First-principles data

Hg2SeTe in R3m, +1.5% biaxial strain in the (11-20) plane | DFT-PBEsol | atomic volume 32.1 Å3/atom
intermetallic TiV2Mo in F-43m | PET-OMat-S (machine-learned potential) | lowest zone-center optical phonon frequency (negative if imaginary) 164.1 cm⁻¹
W2Nb in Cmcm, -2.4% biaxial strain in the (100) plane | rMS-RPBEl | DOS near EF (about ±0.2 eV) 0.414 states/eV per atom
intermetallic MgYAu2Hg2 in P-3m1 | DFT-PBEsol | formation energy per atom -0.51 eV per atom
WSn3S5Se3 in Pm | r²SCAN+rVV10 | lowest zone-center optical phonon frequency (negative if imaginary) 42.38 cm⁻¹
ordered In0.5Ga0.5SeI in Cm, +0.75% equibiaxial strain in (010) | TASK | calculated direct band gap 2.104 eV
intermetallic TiPt6Pd in P4/mmm | DFT-r2SCAN | atomic volume 15.1 Å3/atom
yttrium tungsten nitride YWN3 in R3c, -2% strain applied along the [11-20] axis | DFT-r2SCAN | lowest zone-center optical phonon frequency (negative if imaginary) 106.4 cm⁻¹ | average high-frequency dielectric constant 10.79 | directionally averaged long-wavelength refractive index 3.284
intermetallic Ta5Mo in P4/mmm | PBEsol+DMFT | calculated electronic band gap 0.00 eV
VRuGe in P-6m2 | DFT (LDA) | formation energy per atom -0.26 eV per atom
CsRbK2OI2 in I4mm | DFT-PBEsol | ε(0) 7.0
intermetallic WMoRuCu in Pmm2 | SG4 | DOS near EF (about ±0.2 eV) 0.757 states/eV per atom | mean Fermi velocity ⟨vF⟩ 3.838 10⁵ m/s | ħω_p (directional average) 5.165 eV | orientationally averaged ρλ figure of merit 8.742 10⁻¹⁶ Ω m²
intermetallic InCu2Bi in Pmmn | SevenNet-0 (machine-learned potential) | formation energy per atom 0.06 eV per atom
ordered Sr2SeBr0.5Cl1.5 in Cm | evGW0@r²SCAN | calculated electronic band gap 5.63 eV
zirconium vanadium chromium germanide Zr4V3CrGe4 in C2/m, under an applied pressure of 5 GPa | DFT-HSE06 | atomic volume 16.0 Å3/atom
Cs2KMoBrF5 in I4mm, +3% equibiaxial strain in (001) | M08-HX | calculated electronic band gap 5.80 eV